r2SCAN+rVV10 predicts that SiH3Cl adsorbed on α-cristobalite SiO2(101) with 4.9 single silanols per nm² (coverage 0.61 per nm², intact) has a net Bader charge on the adsorbate of 0.02 e and a vacuum level shift on adsorption of -0.06 eV.
rev-vdW-DF2 predicts that Ru(MeCp) adsorbed on Ru(0001) has a net Bader charge on the adsorbate of 0.13 e, a work function change on adsorption (one adsorbate per 1.02 nm²) of -0.95 eV and a highest harmonic wavenumber of the adsorbate of 3158 cm-1.
rev-vdW-DF2 gives CH2CH2OH adsorbed on Ir(111) precovered with 11.6 F per nm² (1.03 nm² cell) a net Bader charge on the adsorbate of 0.28 e, a work function change on adsorption of -1.02 eV and a highest harmonic wavenumber of the adsorbate of 3200 cm-1.
rev-vdW-DF2 predicts that adsorbed SiN on the Ni-terminated (100) surface of δ-Ni₂Si (axis convention b < a < c) has a net Bader charge on the adsorbate of -0.84 e, a work function change on adsorption (one adsorbate per 1.05 nm²) of 0.00 eV and a highest harmonic wavenumber of the adsorbate of 916 cm-1.